Simulation summary

Compound & Case & Theory & Remark & Result \\
\hline
Σ41 (443)[1-10] symmetric tilt grain boundary in CsCl-type IrAl & - & PBEsol+SOC + Landauer transport & the same calculation in r2SCAN missed its lab check on pure metals' clean boundaries; may depend on the cell's size; may not be converged & area-specific resistance 9.13 fΩ m²; 1 − T̄ (T̄ = mean electron transmission probability) 73.7 %; area-normalized Landauer conductance 0.08076 ×10¹⁵ S/m² \\
the asymmetric 43.1° grain boundary (3 -15 5)/(13 -9 3) (Σ37) in fcc Ir & - & PBEsol + Landauer transport & the same calculation in r2SCAN missed its lab check; a form of nearly equal energy has another resistance & area-specific resistance 0.673 fΩ m²; mean probability of electron backscattering into the (3 -15 5) grain for incidence from that grain 58.2 %; mean probability of electron backscattering into the (13 -9 3) grain for incidence from that grain 57.7 %; area-normalized Landauer conductance 0.8620 ×10¹⁵ S/m² \\
hcp-Ti(0001)/hcp-Ru(0001) interface & the lowest in energy of 3 small samples, listed from the bottom up, matched at 13:16 surface cells, strained by up to 1.1%, each crystal's close-packed rows turned from the last one's by 14°, with about 50% of the atoms exchanged at random between the two interfacial planes & PBEsol + Landauer transport & the same calculation in r2SCAN missed its lab check on sharp joins of pure metals; the mixing is imposed, and needn't be stable; may not be converged & area-specific resistance 2.16 fΩ m²; mean electron reflection probability for incidence from the lower Ti 53.9 %; electron reflection coefficient R (mean), top Ru side incidence 81.5 %; area-normalized Landauer conductance 0.3128 ×10¹⁵ S/m² \\
hcp Ru(0001) / Mo-terminated W5Si3-type Mo5Si3(110) junction & listed from the bottom up, matched at 16:3 surface cells, strained by up to 1.3%, each crystal's close-packed rows turned from the last one's by 9° & PBEsol + Landauer transport & the same calculation in r2SCAN missed its lab check on sharp joins of pure metals; an idealized interface; may not be converged; a lower structure may exist & area-specific resistance 2.08 fΩ m²; mean electron reflection probability for incidence from the lower Ru 82.8 %; mean R for electrons entering the interface from the upper Mo$_{5}$Si$_{3}$ 37.6 %; area-normalized Landauer conductance 0.2893 ×10¹⁵ S/m² \\
Σ7 (111) twist grain boundary in fcc Au & - & PBEsol + Landauer transport & the same calculation in r2SCAN missed its lab check & area-specific resistance 0.149 fΩ m²; 1 − T̄ (T̄ = mean electron transmission probability) 11.1 %; area-normalized Landauer conductance 0.7470 ×10¹⁵ S/m² \\
Mo-terminated A15 Mo3Si(001) / 4 atomic planes of hcp Ru(0001) / Mo-terminated A15 Mo3Si(001) junction & listed from the bottom up, matched at 4:15:4 surface cells, strained by up to 1.4%, each crystal's close-packed rows turned from the last one's by 14° then 14° & r2SCAN + Landauer transport & this method missed its lab check on sharp joins of pure metals; an idealized interface & area-specific resistance 2.34 fΩ m²; 1 − T̄ (T̄ = mean electron transmission probability) 65.4 %; area-normalized Landauer conductance 0.2790 ×10¹⁵ S/m² \\
fcc Al(111)/Al(111) interface with 14.5 × 10¹⁴ O atoms/cm² between the two sides & listed from the bottom up, close-packed rows parallel, the two leads twinned & PBEsol + Landauer transport & the same calculation in r2SCAN missed its lab check on sharp joins of pure metals; an idealized interface & area-specific resistance 6.45 fΩ m²; 1 − T̄ (T̄ = mean electron transmission probability) 90.5 %; area-normalized Landauer conductance 0.1404 ×10¹⁵ S/m² \\
hcp Zn asymmetric GB, 70°, (-1 -4 5 14)/(3 -2 -1 0) & - & r2SCAN + Landauer transport & this method missed its lab check; a lower structure may exist; may depend on the cell's size & area-specific resistance 0.747 fΩ m²; mean probability of electron backscattering into the (-1 -4 5 14) grain for incidence from that grain 41.4 %; mean probability of electron backscattering into the (3 -2 -1 0) grain for incidence from that grain 33.1 %; area-normalized Landauer conductance 0.4984 ×10¹⁵ S/m² \\
hcp Ru(0001) / melt-quenched TaN (thickness ≈ 5 Å) / hcp Ru(0001) trilayer & mean of 3 small samples, listed from the bottom up, close-packed rows parallel & r2SCAN + Landauer transport & this method missed its lab check on sharp joins of pure metals; a learned potential made the glass & area-specific resistance 2.58 fΩ m² \\
(20-25)[1-210] STGB in hcp Re & - & PBEsol + Landauer transport & the same calculation in r2SCAN missed its lab check; a lower structure may exist & area-specific resistance 0.844 fΩ m²; 1 − T̄ (T̄ = mean electron transmission probability) 53.9 %; area-normalized Landauer conductance 0.6387 ×10¹⁵ S/m² \\
hcp Ru(0001) / 7 atomic planes of bcc Mo(110) / hcp Ru(0001) junction & listed from the bottom up, matched at 15:14:15 surface cells, strained by up to 1.8%, each crystal's close-packed rows turned from the last one's by 11° then 11° & r2SCAN + Landauer transport & this method missed its lab check on sharp joins of pure metals; an idealized interface & area-specific resistance 1.49 fΩ m²; 1 − T̄ (T̄ = mean electron transmission probability) 71.4 %; area-normalized Landauer conductance 0.4780 ×10¹⁵ S/m² \\
Σ5 (310) twin boundary in B20 CoSi & - & LAK + Landauer transport & the same calculation in r2SCAN missed its lab check on pure metals' clean boundaries; sensitive to the cell, as the crystal has few channels; may not be converged & area-specific resistance 38.1 fΩ m²; 1 − T̄ (T̄ = mean electron transmission probability) 68.7 %; area-normalized Landauer conductance 0.01805 ×10¹⁵ S/m² \\